Calculated properties

W2N in P63/mmc by HSE → average DOS within approximately ±0.4 eV of the Fermi level 0.397 states/eV per atom
Ti2Pd2Ni2InAl in P-4m2, neutral Ni-on-In antisite, 32 atoms per supercell by HSE (remark: doubtful: the average over energy may be far from the value at the Fermi level itself, and can even change the other way) → average DOS within approximately ±0.4 eV of the Fermi level 0.501 states/eV per atom
YZrBi in I4/mmm by r²SCAN → average DOS within approximately ±0.4 eV of the Fermi level 0.926 states/eV per atom
Ca2Mg2CuSe5 in Imm2 by LDA → average DOS within approximately ±0.4 eV of the Fermi level 0.401 states/eV per atom
Ca2Cu2AsSb in P-6m2 by r2SCAN+SOC (remark: doubtful: the average over energy may be far from the value at the Fermi level itself, and can even change the other way) → average DOS within approximately ±0.4 eV of the Fermi level 0.225 states/eV per atom
CaLa2Zn in Immm, neutral La-on-Zn antisite, 36-atom cell by HISS → average DOS within approximately ±0.4 eV of the Fermi level 0.729 states/eV per atom
Ni5Pt4 in I4/mmm by GGA-PBEsol → average DOS within approximately ±0.4 eV of the Fermi level 1.514 states/eV per atom, spin polarization near the Fermi level -40.94 %, largest atomic spin magnetic moment 0.758 μ_B
BaHfP2 in C2/m by LDA → average DOS within approximately ±0.4 eV of the Fermi level 0.222 states/eV per atom
SrRhAl4Si2 in P4/mmm by r²SCAN → average DOS within approximately ±0.4 eV of the Fermi level 0.218 states/eV per atom
HfZrPd2Cu2Al2 in P-4m2 by r²SCAN → average DOS within approximately ±0.4 eV of the Fermi level 0.388 states/eV per atom
Zr5Ti3N4 in Pmm2 by r²SCAN → average DOS within approximately ±0.4 eV of the Fermi level 0.497 states/eV per atom
Ir3Rh3Pt2Al8 in Fmm2 by AM05 → average DOS within approximately ±0.4 eV of the Fermi level 0.277 states/eV per atom
Hf2TaS4Se2 in P3m1, neutral Ta-on-Hf antisite (next to 6 S), 36 atoms per supercell by rVV10 → average DOS within approximately ±0.4 eV of the Fermi level 0.359 states/eV per atom
Sr5Ge2Sb in Fmmm by HSEsol → average DOS within approximately ±0.4 eV of the Fermi level 0.253 states/eV per atom
ZrNi2Si2 in I4/mmm, Zn-for-Ni substitution, 1/10 substitution by mBEEF → average DOS within approximately ±0.4 eV of the Fermi level 0.477 states/eV per atom
LaIrGe in P63/mmc, neutral vacant Ge site, 24 atoms per supercell by GGA-PBEsol → average DOS within approximately ±0.4 eV of the Fermi level 0.782 states/eV per atom